{"compound": "Si: silicon with 3 N and 1 Si added, in charge state +1, structure 88b0df", "method": "r2SCAN", "relative energy (starting structure = 0) [eV]": -0.64}